ScZr2Co (Pnma); MACE-MPA-0 (machine-learned potential); bulk modulus 85 GPa
L12 Fe₃Ni; EAM (force field); volume per atom 10.6 Å³/atom
Ba4In4AsP3 (Pm); DFT (LDA) (remark: doubtful: it includes the strain energy of another functional's geometry); E_mix (ref. BaInP and BaInAs, both Pnma) 1.126 meV/atom
Ba2AlBiO6 (Fm-3m); DFT-HSE06; E_form -2.29 eV per atom
Bi₂Mg₂NaRb (P4mm), neutral missing Na atom, 24 atoms per supercell; DFT-PBEsol (remark: doubtful); net μ_spin per cell 0.235 Bohr magnetons; largest atomic spin magnetic moment 0.019 Bohr magnetons
Ca₂Pd(101̄0) (P6̄2m), d_slab = 6.8 Å; HSE03+SOC (remark: doubtful: this k-mesh is coarse for a metal); ionisation energy 2.83 eV
Ni₃Sc₂Zn(101̄0) (P6₃/mmc), d_slab = 8.6 Å; optB88-vdW; electronic DOS in a window of about ±0.2 eV centered on the Fermi energy 0.787 states/eV per atom
Al₅As₂P₃ (C2); HISS (remark: doubtful); electron effective mass 0.31 m0
AlO₆Sc₃ (C2/m), Ti-for-Sc substitution (5-fold site), substituted fraction x = 1/12; DFT-PBEsol; theoretical energy gap between occupied and unoccupied states 0.482 eV
Co₂NiRb₂S₄ (Fmmm); DFT-r2SCAN; volume per atom 22.2 Å³/atom
Bi₂GeSe₄ (R3̄m); DFT (LDA); E_form -0.32 eV per atom
KLiS, (100) surface slab, with a thickness of about 13 Å; DFT-r2SCAN; CBM depth below vacuum 1.16 eV
V3Cr4 (R3m); DFT-HSE06 (remark: doubtful: it includes the strain energy of another functional's geometry); E_form 0.51 eV per atom
AlGa₃Mn₄Nb₄Ni₄ (P4̄3m); DFT-PBEsol; volume per atom 12.9 Å³/atom
YZn₆Zr₅ (Immm), neutral antisite Zn on the Zr sublattice (site 2 of 3), 24 atoms per supercell; DFT-r2SCAN; avg. 1NN radial relaxation around the defect (+ outward, − inward) -0.147 Å; maximum host-atom displacement Δr_max 0.180 Å
Sn2Si5C6Ge (R3m), B substituting for C (site 6 of 6), 5.56% B; MS0; electronic DOS in a window of about ±0.4 eV centered on the Fermi energy 0.065 states/eV per atom